Simulation summary

| Compound | Space group | System | Theory | Remark | Result |
|---|---|---|---|---|---|
| W2Si3Ge | No. 38 | - | r2SCAN meta-GGA | - | volume 13.8 Å³/atom |
| BaBi2F12 | No. 2 | - | r2SCAN+D4 | doubtful | hole mass (harmonic mean over directions) 7.837 m_e |
| stannite Ag2CdSnS4 | - | - | RS-DDH | - | calculated widest gap near the Fermi level 1.345 eV; calculated gap between filled and empty levels 1.345 eV |
| Ag2HfCl6 | P-31m | sheet, 3 layers | HSE06+D3 | - | calculated band gap 4.07 eV |